When trigonal ZrSnS$_2$Te$_2$ (P3m1, No. 156) is calculated with PBE+D3(BJ), the unit-cell parameter a is 3.824 Å and the c lattice constant is 12.38 Å.
We ran MACE-MPA-0 (machine-learned potential) on trigonal HfMoCN (P3m1, No. 156) and found that its softest optical mode frequency at q = 0 (negative if unstable) is 115.0 1/cm.